First-principles data

compound, space group, system, functional, minimum optical phonon frequency ω_min at the Γ point (imaginary modes negative) [1/cm]
Zn2Ga2Sn2Sb5P, C2, -, GGA-PBEsol, 38.93
InAlP2, P3m1, at 4 GPa, GFN1-xTB (tight binding), 40.99